First-principles data

SnMgN2 (P-4m2); DFT-PBE; C33 165.3 GPa; C44 88.77 GPa; Poisson's ratio (Voigt–Reuss–Hill average) 0.287; aggregate compressional wave velocity V_P 6.426 km s⁻¹; polycrystalline transverse sound velocity 3.513 km s⁻¹; elastic-constant Debye temperature T_D 481.0 K
Fe2BiTiO6 (R3); DFT-PBE; average volume per atom 11.8 Å³ per atom
Zr2HfO6 (Immm); DFT-PBE; calculated band gap 3.55 eV
PtOS (P4/nmm), using the ZrOS cell parameters; DFT-PBEsol; calculated band gap 0.00 eV
AgFeGa4Se8 (C2), +4.5% shear strain between [010] and [100]; PET-OMat-S (machine-learned potential); strain energy per atom 3.777 meV atom⁻¹; τ 1.056 GPa
AlIn3Sb4 (Pmm2); DFT-PBEsol; average volume per atom 33.2 Å³ per atom
BN, sheet, +2% biaxial strain in its plane; DFT-HSE06; E_vac − E_VBM 6.71 eV
NiPd3 (C2/c); DFT (LDA); average DOS within approximately ±0.2 eV of the Fermi level 1.650 states/eV per atom; DOS spin polarization near E_F -56.53 %; highest spin magnetic moment among all atomic sites 0.901 μ_B
Ti2CN (R-3m), under biaxial strain of +2% in the (0001) plane; RPBE; average DOS within approximately ±0.2 eV of the Fermi level 0.328 states/eV per atom; average electron speed at the Fermi level 5.904 10⁵ m/s
GaAlS3 (Cc), +1.5% biaxial strain in the (001) plane; DFT-PBE; hole effective mass m_h* harmonically averaged over directions 1.504 mₑ
BiZn2 (P63/mmc); PET-OMAD-S (machine-learned potential) (remark: without LO-TO splitting); maximum zone-center phonon frequency (no LO-TO splitting) 151 cm⁻¹
NiCuSrAs2 (I-4m2), under biaxial strain of +1.5% in the (110) plane; DFT-PBEsol; length of lattice vector a 4.137 Å; length of lattice vector c 10.48 Å; mass density 6.662 g/cm³; average nearest-neighbor distance 2.565 Å; shortest Ni–X distance (X in the first shell) 2.405 Å; longest Ni bond length in the first coordination shell 2.405 Å